Computed values

| formula | symmetry | functional | atomic volume [Å3/atom] |
|---|---|---|---|
| NbCo | P4/mmm | HSE12s | 13.8 |